AM05 gives a (11-20) slab of CoNiCu₃ intermetallic (space group R3m) (6.2 Å film) a total magnetic moment per atom of 0.41 μB/atom.
DFT (r2SCAN) predicts that a (010) slab of Ba₄SrAu intermetallic (space group P2₁/m) (16.7 Å film) has a WF of 2.31 eV.
r2SCAN+D3(BJ) predicts that a sheet of HfTaSe2Te2 (space group Cm) (2 layers) has a density of states N(E) averaged over approximately EF ± 0.2 eV of 0.454 states/eV per atom.
DFT (r2SCAN) gives AgAlTeSe (space group I212121) a CBM effective mass of 0.15 m₀.
PET-OMat-S (machine-learned potential) predicts that Hg substituting for Al (site 4 of 6) in Ru2NiAgAl6 (space group C2) (1 in 18) has an energy of substitution of 1.79 eV.
SOGGA11 gives the point defect S_N in Sc₄Ge₂N (space group I4/mmm) (1 in 5) a density of states N(E) averaged over approximately EF ± 0.4 eV of 0.635 states/eV per atom.
DFT (r2SCAN) predicts that the PbSnSSe(010) surface (space group P2₁/m) (8.4 Å film) has a calculated minimum vertical band gap of 1.622 eV.
MACE-MPA-0 (machine-learned potential) predicts that Nb₂Mo intermetallic (space group I4/mmm) has an isotropic shear modulus μ (Hill approximation) of 39.08 GPa, a VRH-averaged elastic modulus E of 110.3 GPa, a C11 of 368.6 GPa, a C12 of 125.2 GPa, a C13 of 132.7 GPa and a C33 of 358.6 GPa.